Simulation summary

1. AuIn3 (space group I4/mmm): optB88-vdW (remark: doubtful: it includes the strain energy of another functional's geometry) formation energy per atom 0.01 eV per atom
2. Ru2Ni (space group P-3m1): GGA-PBEsol formation energy per atom 0.15 eV per atom
3. In6GaSb (space group P-6m2): LDA+SOC (remark: doubtful: it includes the strain energy of another functional's geometry) formation energy per atom 0.09 eV per atom
4. BeSnCTe (space group I212121): MACE-MPA-0 (machine-learned potential) formation energy per atom 0.36 eV per atom
5. ordered Hf0.5Zr0.25Ti0.25O2 (space group Cmmm): r²SCAN formation energy per atom -3.70 eV per atom
6. SnGe2C3 (space group Imm2): PET-MAD-S 1.6 (machine-learned potential) formation energy per atom 0.51 eV per atom
7. In2O2Te (space group I4/mmm): vdW-DF-cx (remark: doubtful: it includes the strain energy of another functional's geometry) formation energy per atom -0.99 eV per atom
8. IrPt (space group R-3m): revTPSS formation energy per atom 0.08 eV per atom
9. PbAu2O4 (space group I4_1/a): GGA-PBE (remark: doubtful: it includes the strain energy of another functional's geometry) formation energy per atom -0.52 eV per atom
10. LiAgGeO3 (space group Pmm2): GGA-PBE formation energy per atom -1.32 eV per atom
11. ferrous chloride, nanosheet: MS2 formation energy per atom -0.86 eV per atom
12. Ge11Sn (space group P3m1): r²SCAN (remark: doubtful: it includes the strain energy of another functional's geometry) formation energy per atom 0.05 eV per atom
13. ZrGe2SiO8 (space group Pmmm): GGA-PBE formation energy per atom -2.19 eV per atom
14. SnPbGe2 (space group P3m1): GGA-PBE formation energy per atom 0.17 eV per atom
15. InGaS3 (space group R3c): SevenNet-l3i5+D3(BJ) (machine-learned potential) formation energy per atom -0.63 eV per atom
16. Ca6HfO8 (space group Fm-3m): SevenNet-0 (machine-learned potential) formation energy per atom -3.12 eV per atom